Calculated properties

GaTi$_{2}$C (R$\bar{3}$m), neutral point defect Ti$_{Ga}$, 28-atom simulation cell; HSE06 hybrid DFT; mean density of states in a window of roughly ±0.4 eV centred on E$_{F}$: 0.416 states/eV per atom
SnAu$_{2}$SrSe$_{4}$ (I222); MVS; hole effective mass (harmonic mean over directions): 0.373 m0
Ga$_{2}$SiO (Fdd2); r2SCAN meta-GGA; cell volume per atom: 16.6 Å3/atom
Ba2Ga3Al4Ge (P-4m2); r2SCAN meta-GGA; lattice parameter a: 4.597 angstrom; unit-cell edge length c: 10.77 angstrom